Simulation summary

compound, space group, system, theory, formation enthalpy [eV]
ZrTa5C6, P2/m, "neutral C vacancy (site 3 of 4), 24-atom cell, from the pure elements", PET-OMat-S (machine-learned potential), 0.45